First-principles data

## Al7Ag3 (C2/m, #12)
PET-OMAD-S (machine-learned potential) results
formation energy: -0.03 eV per atom

## Ti2CuSi2 (C2/m, #12)
DFT (r2SCAN) results
formation energy: -0.63 eV per atom

## La2MgN2 (I4/mmm, #139)
MS0 results
remark: doubtful: it includes the strain energy of another functional's geometry
formation energy: -1.09 eV per atom

## Zr6C2N (P4_2/mnm, #136)
DFT (r2SCAN) results
formation energy: -0.95 eV per atom